DFT-r2SCAN gives the (011) facet of alpha-C₃Mg₂ (terminated by Mg over C) a half the trace of the surface stress tensor (tensile positive) of -1.2 N/m.

DFT-r2SCAN gives the (101) facet of tetragonal Bi₂O₂Te (space group I4/mmm) (terminated by a half layer of Te over O) a half the trace of the surface stress tensor (tensile positive) of -1.0 N/m.

r2SCAN+rVV10 predicts that the (10-12) surface of BaAuAs (space group P63/mmc) (ending in AuAs over 2 Ba) has a half the trace of the surface stress tensor (tensile positive) of 0.2 N/m.

DFT-r2SCAN predicts that the (100) facet of cubic Dy-Cu-Au compound DyCu₄Au (space group F4̄3m) (terminated by a half layer of Au over 2 Cu) has a half the trace of the surface stress tensor (tensile positive) of 0.8 N/m.

DFT-r2SCAN gives the (100) facet of tetragonal CuOPdSe (space group P4/nmm) (terminated by CuOPdSe over CuOPdSe) a half the trace of the surface stress tensor (tensile positive) of 0.6 N/m.

r2SCAN+rVV10 gives the (10-1) surface of Ba4Pt (space group P2/m) (ending in Ba over Ba) a half the trace of the surface stress tensor (tensile positive) of 0.4 N/m.

DFT-r2SCAN gives the (110) facet of tetragonal barium cobalt gold nitride Ba₂CoAuN (space group P4/mmm) (terminated by a half layer of Ba over CoAuN) a half the trace of the surface stress tensor (tensile positive) of 0.8 N/m.

DFT-r2SCAN predicts that the (011) surface of CsCN5 (space group P21/c) (ending in N over CsN) has a half the trace of the surface stress tensor (tensile positive) of 0.2 N/m.

DFT-r2SCAN predicts that the (201) facet of lautite (AsCuS) (terminated by Cu over As) has a half the trace of the surface stress tensor (tensile positive) of 0.4 N/m.

DFT-r2SCAN predicts that the (100) facet of tetragonal LaNiPRhSb (space group P4/nmm) (terminated by LaNiPRhSb over LaNiPRhSb) has a half the trace of the surface stress tensor (tensile positive) of 2.2 N/m.

DFT-r2SCAN predicts that the (100) facet of cubic Fe-Co compound FeCo (space group Fd3̄m) (terminated by FeCo over FeCo) has a half the trace of the surface stress tensor (tensile positive) of 2.0 N/m.

DFT-r2SCAN predicts that the (001) facet of orthorhombic La-Au-Zn compound LaAuZn₃ (space group Cmcm) (terminated by a half layer of Zn over LaAuZn) has a half the trace of the surface stress tensor (tensile positive) of 0.8 N/m.

DFT-r2SCAN gives the (0001) facet of trigonal La-Sc-Ni-Ga compound LaScNi₂Ga₂ (space group P3̄m1) (terminated by a half layer of La over NiGa) a half the trace of the surface stress tensor (tensile positive) of 0.8 N/m.

DFT-r2SCAN predicts that the (103) facet of alpha-P₂Zn (space group P4₃2₁2) (terminated by P over Zn) has a half the trace of the surface stress tensor (tensile positive) of 0.0 N/m.

r2SCAN+U gives the (010) facet of monoclinic yttrium nickel aluminum oxide Y₂NiAlO₆ (space group P2₁/c) (terminated by O over O and Y) a half the trace of the surface stress tensor (tensile positive) of 0.2 N/m.

DFT-r2SCAN predicts that the (010) facet of orthorhombic lanthanum titanium oxide La₅Ti₅O₁₇ (space group Pnnm) (terminated by O over LaO) has a half the trace of the surface stress tensor (tensile positive) of 1.2 N/m.

DFT-r2SCAN gives the (100) facet of C15 Fe₂Lu (space group Fd3̄m) (terminated by a half layer of Fe over Lu) a half the trace of the surface stress tensor (tensile positive) of 1.4 N/m.

DFT-r2SCAN gives the (011) surface of Mg2Ir2Ge (space group Immm) (ending in half a plane of Ge over Ir) a half the trace of the surface stress tensor (tensile positive) of 1.7 N/m.

r2SCAN+rVV10 predicts that the (100) facet of orthorhombic zirconium tin sulfide ZrSnS₃ (space group Pnma) (terminated by Sn over S (out of ZrS), S, Zr (out of ZrS) and S) has a half the trace of the surface stress tensor (tensile positive) of 0.1 N/m.

r2SCAN+rVV10 gives the (001) facet of monoclinic thallium aluminum iodide TlAlI₄ (space group P2₁/c) (terminated by I over I and TlAl) a half the trace of the surface stress tensor (tensile positive) of 0.0 N/m.

DFT-r2SCAN predicts that the (112̄) facet of monoclinic scandium titanium nitride ScTi₅N₄ (space group C2/m) (terminated by ScTi₅N₄ over ScTi₅N₄) has a half the trace of the surface stress tensor (tensile positive) of 2.8 N/m.

DFT-r2SCAN gives the (010) facet of orthorhombic titanium silicide Ti₅Si₄ (space group Pnma) (terminated by Si over Ti) a half the trace of the surface stress tensor (tensile positive) of 1.1 N/m.

DFT-r2SCAN predicts that the (111) surface of UIn3 (space group Pm-3m) (ending in UIn3 over UIn3) has a half the trace of the surface stress tensor (tensile positive) of 0.8 N/m.

DFT-r2SCAN gives the (110) surface of FeZn13 (space group C2/m) (ending in Zn over 2 Zn) a half the trace of the surface stress tensor (tensile positive) of 2.2 N/m.

DFT-r2SCAN predicts that the (001) facet of orthorhombic V-Au compound VAu₅ (space group Cmmm) (terminated by a half layer of Au over VAu₂) has a half the trace of the surface stress tensor (tensile positive) of 1.5 N/m.

DFT-r2SCAN gives the (103) facet of tetragonal samarium manganese silicide SmMnSi (space group P4/nmm) (terminated by Si over Sm, Mn and Si) a half the trace of the surface stress tensor (tensile positive) of 1.1 N/m.

DFT-r2SCAN gives the (001) facet of triclinic bismuth niobium oxide BiNbO₄ (space group P1̄) (terminated by O over Bi) a half the trace of the surface stress tensor (tensile positive) of 1.0 N/m.

DFT-r2SCAN gives the (021) facet of orthorhombic zirconium ruthenium oxide Zr₃RuO (space group Cmcm) (terminated by a half layer of O over Zr) a half the trace of the surface stress tensor (tensile positive) of 0.6 N/m.

DFT-r2SCAN predicts that the (131) facet of monoclinic hafnium zirconium carbide HfZr₅C₆ (space group C2/m) (terminated by HfZr₅C₆ over HfZr₅C₆) has a half the trace of the surface stress tensor (tensile positive) of 2.9 N/m.

DFT-r2SCAN predicts that the (001) facet of monoclinic Co-Ir compound Co₅Ir (space group C2/m) (terminated by a half layer of Ir over Co) has a half the trace of the surface stress tensor (tensile positive) of 2.9 N/m.

r2SCAN+U gives the (100) facet of monoclinic magnesium tungsten oxide Mg₄W₂O₉ (space group C2/c) (terminated by Mg₂O over 2 O and W₂O₂) a half the trace of the surface stress tensor (tensile positive) of -1.5 N/m.

DFT-r2SCAN gives the (010) surface of BaPdAs2 (space group Cmcm) (ending in As over Ba) a half the trace of the surface stress tensor (tensile positive) of 0.3 N/m.